* aqueous [Pt(NO3)(OH)(H2O)2], square planar, singlet, ligand bound by 1 O; ligand, in any protonation state: nitrate: B3LYP-D4/C-PCM with no outer waters d(O–H) of the most positively charged hydrogen 0.975 angstrom, E_ZPE 211.7 kJ mol⁻¹, Pt coordination number 4
* neutral complex [As(C2H3O2)2(OH)] in water, trigonal pyramidal, singlet, ligand bound by 2 carboxyl O; ligand, in any protonation state: acetate: B3LYP-D4/C-PCM with no outer waters d(O–H) of the most positively charged hydrogen 0.974 angstrom, E_ZPE 301.2 kJ mol⁻¹, As coordination number 3
* [Pt(NH2OH)2(H2O)2]2+ (solvent: water), square planar, singlet, ligand bound by 2 amine N, protonated at O on N ×2; ligand, in any protonation state: hydroxylamine: B3LYP-D4/C-PCM with no outer waters d(O–H) of the most positively charged hydrogen 0.975 angstrom, E_ZPE 366.9 kJ mol⁻¹, Pt coordination number 4
* [GaI2(H2O)4]+ in water, octahedral, singlet: B3LYP-D4/C-PCM with no outer waters d(O–H) of the most positively charged hydrogen 0.974 angstrom, E_ZPE 266.7 kJ mol⁻¹, Ga coordination number 6
* aqueous [Ce(C2H3O2)2(OH)(H2O)3], distorted dodecahedral, doublet, ligand bound by 4 carboxyl O; ligand, in any protonation state: acetate: B3LYP-D4/C-PCM with no outer waters d(O–H) of the most positively charged hydrogen 0.970 angstrom, E_ZPE 472.9 kJ mol⁻¹, Ce coordination number 8
* [Bi(C6H5O2)(H2O)6]2+ (solvent: water), distorted pentagonal bipyramidal, singlet, ligand bound by 1 phenolic O, protonated at phenolic O; ligand, in any protonation state: catecholate: B3LYP-D4/C-PCM with no outer waters d(O–H) of the most positively charged hydrogen 0.972 angstrom, E_ZPE 642.6 kJ mol⁻¹, Bi coordination number 7
* [AsO2(C2O4)(OH)]²⁻ in aqueous solution, distorted tetrahedral, singlet, ligand bound by 1 carboxyl O; ligand, in any protonation state: oxalate: B3LYP-D4/C-PCM with no outer waters d(O–H) of the most positively charged hydrogen 0.974 angstrom, E_ZPE 117.7 kJ mol⁻¹, As coordination number 4
* aqueous [Sc(C6H5O2)(H2O)6]²⁺, pentagonal bipyramidal, singlet, ligand bound by 1 phenolic O, protonated at phenolic O; ligand, in any protonation state: catecholate: B3LYP-D4/C-PCM with no outer waters d(O–H) of the most positively charged hydrogen 0.971 angstrom, E_ZPE 651.8 kJ mol⁻¹, Sc coordination number 7
* aqueous [YBr(H2O)7]²⁺, square antiprismatic, singlet: B3LYP-D4/C-PCM with no outer waters d(O–H) of the most positively charged hydrogen 0.971 angstrom, E_ZPE 444.6 kJ mol⁻¹, Y coordination number 8
* aqueous [Hf(C2H4NO2)(OH)2(H2O)3]⁺, pentagonal bipyramidal, singlet, ligand bound by 1 amine N and 1 carboxyl O; ligand, in any protonation state: glycinate: B3LYP-D4/C-PCM with no outer waters d(O–H) of the most positively charged hydrogen 0.971 angstrom, E_ZPE 441.4 kJ mol⁻¹, Hf coordination number 7
* aqueous [SiO(C6H5O)(OH)2]⁻, tetrahedral, singlet, ligand bound by 1 phenolic O; ligand, in any protonation state: phenolate: B3LYP-D4/C-PCM with no outer waters d(O–H) of the most positively charged hydrogen 0.968 angstrom, E_ZPE 332.1 kJ mol⁻¹, Si coordination number 4
* Ce(C2O4)3(H2O)2³⁻ ion in water solution, distorted dodecahedral, doublet, ligand bound by 6 carboxyl O; ligand, in any protonation state: oxalate: B3LYP-D4/C-PCM with no outer waters d(O–H) of the most positively charged hydrogen 0.970 angstrom, E_ZPE 321.2 kJ mol⁻¹, Ce coordination number 8